Calculated properties

ordered Hf₀.₇₅Zr₀.₂₅O₂ (Immm)
functional: DFT-PBEsol
calculated band gap: 3.69 eV

CdI2-type MgCl₂
functional: r2SCAN+D3(BJ)
calculated min. direct gap: 6.414 eV
lab value: MgCl2 (R-3m): band gap 9.2 eV